Computed values

compound & symmetry & theory & total (electronic + ionic) dielectric constant \\
\hline
MgZrPbO$_5$ & P$\bar{1}$ & DFT (PBEsol) & 26.9 \\
SrCa$_2$N$_2$ & P$\bar{3}$m1 & DFT (PBEsol) & 28.3 \\